Simulation summary

SevenNet-0 (machine-learned potential) run on Hf3Ru3GeSi2 (P-62m) finished: lowest q = 0 optical phonon frequency ν_opt (minus sign if imaginary) = 56.24 1/cm
DFT-r2SCAN run on YCo2Ge2 (I4/mmm) finished: lowest q = 0 optical phonon frequency ν_opt (minus sign if imaginary) = 143.1 1/cm
MACE-MPA-0 (machine-learned potential) run on PbTiGeO5 (C2/c) finished: lowest q = 0 optical phonon frequency ν_opt (minus sign if imaginary) = -130.0 1/cm
DFT-PBEsol run on HfIrSi5 (P4/mmm) finished: lowest q = 0 optical phonon frequency ν_opt (minus sign if imaginary) = -151.4 1/cm
SevenNet-0 (machine-learned potential) run on AgCu3Al6 (P3m1) finished: lowest q = 0 optical phonon frequency ν_opt (minus sign if imaginary) = 53.27 1/cm
EAM (force field) run on PtAl5 (P-3m1) (remark: doubtful: it relaxed to a cell whose proportions differ from the given one's by over 8%) finished: lowest q = 0 optical phonon frequency ν_opt (minus sign if imaginary) = 53.37 1/cm
rVV10 run on CH4 (methane) (I-43m), P = 1 GPa (remark: doubtful: two programs disagree under rVV10) finished: lowest q = 0 optical phonon frequency ν_opt (minus sign if imaginary) = 197.4 1/cm
SevenNet-0 (machine-learned potential) run on GeSeTe, 2D sheet, strained +1% along both in-plane axes finished: lowest q = 0 optical phonon frequency ν_opt (minus sign if imaginary) = 63.75 1/cm
MACE-MPA-0 (machine-learned potential) run on Zn3In2Se6 (R3) finished: lowest q = 0 optical phonon frequency ν_opt (minus sign if imaginary) = 43.64 1/cm
MACE-MPA-0 (machine-learned potential) run on Co13Fe3 (Amm2) finished: lowest q = 0 optical phonon frequency ν_opt (minus sign if imaginary) = 94.80 1/cm
MACE-MPA-0 (machine-learned potential) run on CrCo3Te4 (P-43m) finished: lowest q = 0 optical phonon frequency ν_opt (minus sign if imaginary) = 61.15 1/cm
DFT-PBEsol run on SrNi2Ga5 (Immm) finished: lowest q = 0 optical phonon frequency ν_opt (minus sign if imaginary) = 57.33 1/cm
PET-OMAD-S (machine-learned potential) run on Ag2InBS4 (I-4) finished: lowest q = 0 optical phonon frequency ν_opt (minus sign if imaginary) = 37.15 1/cm
PET-OMat-S (machine-learned potential) run on TiCr5Tl2 (P-4m2) finished: lowest q = 0 optical phonon frequency ν_opt (minus sign if imaginary) = 61.83 1/cm
PET-OMat-S (machine-learned potential) run on NiFe2TiO6 (R3) finished: lowest q = 0 optical phonon frequency ν_opt (minus sign if imaginary) = 172.8 1/cm
PET-OMat-S (machine-learned potential) run on Al2B3As3Sb2 (Imm2) finished: lowest q = 0 optical phonon frequency ν_opt (minus sign if imaginary) = 41.61 1/cm
PET-OMat-S (machine-learned potential) run on FeZnPb2O6 (R3) finished: lowest q = 0 optical phonon frequency ν_opt (minus sign if imaginary) = 77.17 1/cm
MACE-MPA-0 (machine-learned potential) run on Tl4RuO4 (C2/m) (remark: doubtful: it relaxed to a cell whose proportions differ from the given one's by over 8%) finished: lowest q = 0 optical phonon frequency ν_opt (minus sign if imaginary) = -71.27 1/cm
MACE-MPA-0 (machine-learned potential) run on SrCaFeH6 (F-43m) finished: lowest q = 0 optical phonon frequency ν_opt (minus sign if imaginary) = 160.4 1/cm
DFT-PBEsol run on AgAl2Se4 (P-42m) finished: lowest q = 0 optical phonon frequency ν_opt (minus sign if imaginary) = 57.80 1/cm
MACE-MPA-0 (machine-learned potential) run on HgCd3Se2Te2 (R3m) finished: lowest q = 0 optical phonon frequency ν_opt (minus sign if imaginary) = 21.82 1/cm
DFT-PBEsol run on VAl4 (I4/m) finished: lowest q = 0 optical phonon frequency ν_opt (minus sign if imaginary) = 220.6 1/cm
MACE-MPA-0 (machine-learned potential) run on In3BSb4 (Amm2) finished: lowest q = 0 optical phonon frequency ν_opt (minus sign if imaginary) = 27.45 1/cm
DFT-PBEsol run on PtCoO2 (R-3m), -1.5% uniaxial strain along [0001] finished: lowest q = 0 optical phonon frequency ν_opt (minus sign if imaginary) = 162.8 1/cm
DFT-HSE06 run on Hf2Al (I4/mmm) finished: lowest q = 0 optical phonon frequency ν_opt (minus sign if imaginary) = 131.2 1/cm
DFT-r2SCAN run on Mg4STe3 (P3m1) finished: lowest q = 0 optical phonon frequency ν_opt (minus sign if imaginary) = 32.99 1/cm
DFT-PBEsol run on Y2Mn2Ga2Si (C2/m) finished: lowest q = 0 optical phonon frequency ν_opt (minus sign if imaginary) = 70.48 1/cm
DFT-r2SCAN run on Sr2Ni3 (P-3m1) finished: lowest q = 0 optical phonon frequency ν_opt (minus sign if imaginary) = 48.07 1/cm
MACE-MPA-0 (machine-learned potential) run on MgTiPt4Ga2 (Amm2) finished: lowest q = 0 optical phonon frequency ν_opt (minus sign if imaginary) = 55.46 1/cm
PET-OMat-S (machine-learned potential) run on CsIO3 (cesium iodate) (R3m), biaxially strained by -0.8% in the (0001) plane finished: lowest q = 0 optical phonon frequency ν_opt (minus sign if imaginary) = 66.68 1/cm
PET-OMAD-S+D3(BJ) (machine-learned potential) run on Sr2GaP2O8F2 (P2_1/c), under biaxial strain of +1.5% in the (001) plane, other dimensions fixed finished: lowest q = 0 optical phonon frequency ν_opt (minus sign if imaginary) = 61.79 1/cm
PET-OMat-S (machine-learned potential) run on YAl2BN4 (P2/m) finished: lowest q = 0 optical phonon frequency ν_opt (minus sign if imaginary) = -625.5 1/cm